Computed values

RhRuMgSb in No. 129
functional: r2SCAN
B0: 176 GPa

ordered PBr0.5Cl3.5 in No. 4
functional: r2SCAN+D4
volume: 28.0 Å³/atom

In3RbAs3 in No. 223
functional: the learned potential PET-MAD, at its own relaxed structure and not DFT's
equilibrium volume predicted by a machine-learned interatomic potential: 31.51 Å³/atom
formation energy from a machine learning potential at its own optimized geometries: -0.357 eV per atom
energy relative to competing phases from a machine-learning potential at its own optimized geometries: 105 meV/atom

ZnInGaS4 in P63mc
functional: HSE06
calculated Eg^dir: 0.77 eV